- orthorhombic Ga2Cu3Pt3 (Pmmm): HSE06 hybrid DFT theoretical band gap 0.0 eV
- Ni5AuIn2 (I4/mmm), on the lattice of CoNi5In2: HSE06 hybrid DFT (remark: doubtful: it relaxed to a cell whose proportions differ from the given one's by over 8%) theoretical band gap 0.0 eV
- monoclinic C2H6Zn (P21/c), under 8 GPa pressure: GW (G0W0 from r²SCAN) theoretical band gap 5.6 eV
- trigonal TiBaAs2O8 (P-3), ε_biax = +4.5% in the (0001) plane: M11-L theoretical band gap 2.7 eV
- triclinic C8H12P4 (P-1), under 3 GPa pressure: HSE06+D3(BJ) theoretical band gap 2.7 eV
- triclinic GaTlLi2Se2Te2 (P1): HSE06 hybrid DFT theoretical band gap 0.5 eV
- monoclinic SnCdSTe (P2/m): HSE06 hybrid DFT theoretical band gap 0.0 eV
- tetragonal Os2PO5 (I41/amd): HSE06 hybrid DFT theoretical band gap 0.0 eV
- cubic AgNi4Se8 (F-43m), +2.4% strain along [111], no Poisson relaxation: HSE06 hybrid DFT theoretical band gap 0.0 eV
- tetragonal Li2NiFe (P4mm): r2SCAN meta-GGA theoretical band gap 0.0 eV
- monoclinic Al3BNP3 (Cm), (010) plane strained biaxially by +2%, remaining dimensions unchanged: rSCAN theoretical band gap 0.3 eV
- orthorhombic Zn4Au5Pd (Cmmm), lattice fixed to that of PdAu5Cu4: HSEsol theoretical band gap 0.0 eV
- rhombohedral SnAg2Cl6 (R-3): rSCAN theoretical band gap 2.2 eV
- Magnéli phase violet tungsten oxide, ε_biax = +0.75% in the (001) plane: HSE12 theoretical band gap 0.0 eV
- Be2CdTe3 (I4/mmm): HSE06 hybrid DFT theoretical band gap 0.0 eV
- rhombohedral Hf2Sc3N4 (R-3m), +1% strain along [0001], no Poisson relaxation: HSE06 hybrid DFT theoretical band gap 0.0 eV
- tetragonal LiBGeS4 (I-4), ordered I-4 structure with 78% unlike-atom pairs: r²SCANh theoretical band gap 2.5 eV
- monoclinic Sn3NbS2Se6 (P2/m), uniaxially strained by -1.5% along [001]: HSE06 hybrid DFT theoretical band gap 0.0 eV
- tetragonal Ga4Au3NiCa2 (P-4m2), ε_biax = +1.2% in the (100) plane: HISS theoretical band gap 0.0 eV
- trigonal BaSbAsO6 (P-31m): r²SCANh theoretical band gap 4.3 eV
- triclinic Ga4Cu2S6IBr (P1), under 3 GPa pressure: GLLB-SC theoretical band gap 2.4 eV
- trigonal WTaS3Se (P3m1): r²SCAN-L theoretical band gap 0.0 eV
- Ni7AuAl4 (Pm): DFT-LDA theoretical band gap 0.0 eV
- orthorhombic In4CO4 (Cmc21): HSE06@PBE theoretical band gap 2.2 eV